DFT results

formula  space group  functional  result
CaLaO(BO3)  Pnma, #62  DFT (r2SCAN)  rms displacement at 298 K (Ca, a) 0.090 Å; rms displacement at 298 K (Ca, b) 0.096 Å; rms displacement at 298 K (Ca, c) 0.087 Å; rms displacement at 298 K (La, a) 0.073 Å; rms displacement at 298 K (La, b) 0.068 Å; rms displacement at 298 K (La, c) 0.081 Å
Zr5CuSb3  P6_3/mcm, #193  DFT (r2SCAN)  rms displacement at 298 K (Zr, c) 0.070 Å; rms displacement at 298 K (Zr, perpendicular to c) 0.070 Å; rms displacement at 298 K (Cu, c) 0.103 Å; rms displacement at 298 K (Cu, perpendicular to c) 0.082 Å; rms displacement at 298 K (Sb, c) 0.075 Å; rms displacement at 298 K (Sb, perpendicular to c) 0.067 Å
AuCrS2  R-3m, #166  DFT (r2SCAN)  rms displacement at 298 K (Au, c) 0.067 Å; rms displacement at 298 K (Au, perpendicular to c) 0.146 Å; rms displacement at 298 K (Cr, c) 0.071 Å; rms displacement at 298 K (Cr, perpendicular to c) 0.074 Å; rms displacement at 298 K (S, c) 0.066 Å; rms displacement at 298 K (S, perpendicular to c) 0.082 Å
FePS  P2_1/c, #14  DFT (r2SCAN)  rms displacement at 298 K (S, a) 0.054 Å; rms displacement at 298 K (S, b) 0.053 Å; rms displacement at 298 K (S, c) 0.053 Å
ZnNiScO4  C2/c  r2SCAN+U  rms displacement at 298 K (Sc, a) 0.068 Å; rms displacement at 298 K (Sc, b) 0.074 Å; rms displacement at 298 K (Sc, c) 0.076 Å; rms displacement at 298 K (O, a) 0.071 Å; rms displacement at 298 K (O, b) 0.072 Å; rms displacement at 298 K (O, c) 0.073 Å
LiVO2  C2/m, #12  r2SCAN+U  rms displacement at 298 K (Li, a) 0.124 Å; rms displacement at 298 K (Li, b) 0.123 Å; rms displacement at 298 K (Li, c) 0.108 Å; rms displacement at 298 K (V, a) 0.058 Å; rms displacement at 298 K (V, b) 0.056 Å; rms displacement at 298 K (V, c) 0.065 Å
KPdZrF7  Pnna, #52  DFT (r2SCAN)  rms displacement at 298 K (Zr, a) 0.081 Å; rms displacement at 298 K (Zr, b) 0.094 Å; rms displacement at 298 K (Zr, c) 0.092 Å; rms displacement at 298 K (F, a) 0.121 Å; rms displacement at 298 K (F, b) 0.162 Å; rms displacement at 298 K (F, c) 0.131 Å
beta-Sr2SiO4  -  DFT (r2SCAN)  rms displacement at 298 K (Sr, a) 0.092 Å; rms displacement at 298 K (Sr, b) 0.074 Å; rms displacement at 298 K (Sr, c) 0.089 Å; rms displacement at 298 K (Si, a) 0.070 Å; rms displacement at 298 K (Si, b) 0.065 Å; rms displacement at 298 K (Si, c) 0.070 Å
NdCrOSe2  C2/m, #12  DFT (r2SCAN)  rms displacement at 298 K (O, a) 0.073 Å; rms displacement at 298 K (O, b) 0.078 Å; rms displacement at 298 K (O, c) 0.081 Å; rms displacement at 298 K (Se, a) 0.079 Å; rms displacement at 298 K (Se, b) 0.073 Å; rms displacement at 298 K (Se, c) 0.075 Å
Ac2NI2Cl  Ibam, #72  r2SCAN+rVV10  rms displacement at 298 K (I, a) 0.140 Å; rms displacement at 298 K (I, b) 0.116 Å; rms displacement at 298 K (I, c) 0.118 Å; rms displacement at 298 K (Cl, a) 0.099 Å; rms displacement at 298 K (Cl, b) 0.133 Å; rms displacement at 298 K (Cl, c) 0.094 Å
YNiSi3  Cmmm, #65  DFT (r2SCAN)  rms displacement at 298 K (Y, a) 0.064 Å; rms displacement at 298 K (Y, b) 0.066 Å; rms displacement at 298 K (Y, c) 0.063 Å; rms displacement at 298 K (Ni, a) 0.068 Å; rms displacement at 298 K (Ni, b) 0.060 Å; rms displacement at 298 K (Ni, c) 0.070 Å
KLiSi2O5  P2_1, #4  DFT (r2SCAN)  rms displacement at 298 K (K, a) 0.158 Å; rms displacement at 298 K (K, b) 0.124 Å; rms displacement at 298 K (K, c) 0.158 Å; rms displacement at 298 K (Li, a) 0.103 Å; rms displacement at 298 K (Li, b) 0.112 Å; rms displacement at 298 K (Li, c) 0.114 Å
Sc2S3  C2/m, #12  DFT (r2SCAN)  rms displacement at 298 K (Sc, a) 0.084 Å; rms displacement at 298 K (Sc, b) 0.082 Å; rms displacement at 298 K (Sc, c) 0.091 Å; rms displacement at 298 K (S, a) 0.083 Å; rms displacement at 298 K (S, b) 0.083 Å; rms displacement at 298 K (S, c) 0.085 Å
Pt8In2As  P4/mmm, #123  DFT (r2SCAN)  rms displacement at 298 K (Pt, c) 0.075 Å; rms displacement at 298 K (Pt, perpendicular to c) 0.075 Å; rms displacement at 298 K (In, c) 0.076 Å; rms displacement at 298 K (In, perpendicular to c) 0.075 Å; rms displacement at 298 K (As, c) 0.070 Å; rms displacement at 298 K (As, perpendicular to c) 0.073 Å
Ga2TeSeS  Cc, #9  r2SCAN+rVV10  rms displacement at 298 K (Ga, a) 0.110 Å; rms displacement at 298 K (Ga, b) 0.111 Å; rms displacement at 298 K (Ga, c) 0.110 Å; rms displacement at 298 K (Te, a) 0.110 Å; rms displacement at 298 K (Te, b) 0.103 Å; rms displacement at 298 K (Te, c) 0.101 Å
YOF  Pnma, #62  DFT (r2SCAN)  rms displacement at 298 K (Y, a) 0.063 Å; rms displacement at 298 K (Y, b) 0.062 Å; rms displacement at 298 K (Y, c) 0.063 Å; rms displacement at 298 K (O, a) 0.072 Å; rms displacement at 298 K (O, b) 0.072 Å; rms displacement at 298 K (O, c) 0.075 Å
Rb3Li2GaMo4O16  I-42d, #122  DFT (r2SCAN)  rms displacement at 298 K (Mo, c) 0.133 Å; rms displacement at 298 K (Mo, perpendicular to c) 0.139 Å; rms displacement at 298 K (O, c) 0.167 Å; rms displacement at 298 K (O, perpendicular to c) 0.169 Å
BaGd2PtO5  P4/mbm, #127  DFT (r2SCAN)  rms displacement at 298 K (O, c) 0.087 Å; rms displacement at 298 K (O, perpendicular to c) 0.095 Å
Cs3Sr2UTe6  C2/m, #12  r2SCAN+rVV10  rms displacement at 298 K (U, a) 0.100 Å; rms displacement at 298 K (U, b) 0.098 Å; rms displacement at 298 K (U, c) 0.107 Å; rms displacement at 298 K (Te, a) 0.124 Å; rms displacement at 298 K (Te, b) 0.123 Å; rms displacement at 298 K (Te, c) 0.124 Å
Ba2P7I  P2_1/m, #11  r2SCAN+rVV10  rms displacement at 298 K (Ba, a) 0.116 Å; rms displacement at 298 K (Ba, b) 0.121 Å; rms displacement at 298 K (Ba, c) 0.114 Å; rms displacement at 298 K (P, a) 0.113 Å; rms displacement at 298 K (P, b) 0.122 Å; rms displacement at 298 K (P, c) 0.112 Å
Cu2InGaO4  P-3m1, #164  DFT (r2SCAN)  rms displacement at 298 K (Cu, c) 0.064 Å; rms displacement at 298 K (Cu, perpendicular to c) 0.128 Å; rms displacement at 298 K (In, c) 0.090 Å; rms displacement at 298 K (In, perpendicular to c) 0.063 Å; rms displacement at 298 K (Ga, c) 0.077 Å; rms displacement at 298 K (Ga, perpendicular to c) 0.070 Å
BiAlIrO6  P-31c, #163  DFT (r2SCAN)  rms displacement at 298 K (O, c) 0.090 Å; rms displacement at 298 K (O, perpendicular to c) 0.078 Å
Ba2ZnS2F2  P-4m2  DFT (r2SCAN)  rms displacement at 298 K (F, c) 0.115 Å; rms displacement at 298 K (F, perpendicular to c) 0.104 Å
Sr3Al2O6  I4/mmm, #139  DFT (r2SCAN)  rms displacement at 298 K (Sr, c) 0.068 Å; rms displacement at 298 K (Sr, perpendicular to c) 0.070 Å; rms displacement at 298 K (Al, c) 0.060 Å; rms displacement at 298 K (Al, perpendicular to c) 0.062 Å; rms displacement at 298 K (O, c) 0.080 Å; rms displacement at 298 K (O, perpendicular to c) 0.076 Å
CuMnO3  P-1  r2SCAN+U  rms displacement at 298 K (Cu, a) 0.068 Å; rms displacement at 298 K (Cu, b) 0.067 Å; rms displacement at 298 K (Cu, c) 0.063 Å; rms displacement at 298 K (Mn, a) 0.053 Å; rms displacement at 298 K (Mn, b) 0.054 Å; rms displacement at 298 K (Mn, c) 0.057 Å
BaIr2In9  P6/mmm, #191  DFT (r2SCAN)  rms displacement at 298 K (Ba, c) 0.123 Å; rms displacement at 298 K (Ba, perpendicular to c) 0.193 Å; rms displacement at 298 K (Ir, c) 0.088 Å; rms displacement at 298 K (Ir, perpendicular to c) 0.072 Å; rms displacement at 298 K (In, c) 0.108 Å; rms displacement at 298 K (In, perpendicular to c) 0.114 Å
Ag2MgSnSe4  I-4  r2SCAN+rVV10  rms displacement at 298 K (Se, c) 0.160 Å; rms displacement at 298 K (Se, perpendicular to c) 0.146 Å
Zr2MoO4(PO4)2  Pbcn, #60  DFT (r2SCAN)  rms displacement at 298 K (Zr, a) 0.076 Å; rms displacement at 298 K (Zr, b) 0.075 Å; rms displacement at 298 K (Zr, c) 0.075 Å; rms displacement at 298 K (Mo, a) 0.105 Å; rms displacement at 298 K (Mo, b) 0.072 Å; rms displacement at 298 K (Mo, c) 0.070 Å
Ti2Ni2GaBi  I-42d, #122  DFT (r2SCAN)  rms displacement at 298 K (Bi, c) 0.067 Å; rms displacement at 298 K (Bi, perpendicular to c) 0.064 Å
hcp Y  P63/mmc  DFT (r2SCAN)  rms displacement at 298 K (Y, c) 0.100 Å; rms displacement at 298 K (Y, perpendicular to c) 0.096 Å
Pd9Si2  Pnma, #62  DFT (r2SCAN)  rms displacement at 298 K (Pd, a) 0.083 Å; rms displacement at 298 K (Pd, b) 0.084 Å; rms displacement at 298 K (Pd, c) 0.084 Å; rms displacement at 298 K (Si, a) 0.101 Å; rms displacement at 298 K (Si, b) 0.102 Å; rms displacement at 298 K (Si, c) 0.075 Å
LiCaAlF6 (LiCAF)  -  DFT (r2SCAN)  rms displacement at 298 K (Li, c) 0.135 Å; rms displacement at 298 K (Li, perpendicular to c) 0.108 Å; rms displacement at 298 K (Ca, c) 0.078 Å; rms displacement at 298 K (Ca, perpendicular to c) 0.091 Å; rms displacement at 298 K (Al, c) 0.084 Å; rms displacement at 298 K (Al, perpendicular to c) 0.078 Å